ε-FeSi-type NiSi, -1.2% uniaxial deformation along [111]
functional: PET-OMat-S (machine-learned potential)
min. optical phonon freq. at Γ (imag. as negative): 116.3 1/cm

V<sub>2</sub>W<sub>4</sub>CN<sub>5</sub> (#156), cell parameters taken from Nb<sub>4</sub>V<sub>2</sub>CN<sub>5</sub>
functional: DFT (r2SCAN)
electronic density of states near the Fermi level (within about 0.4 eV): 0.561 states/eV per atom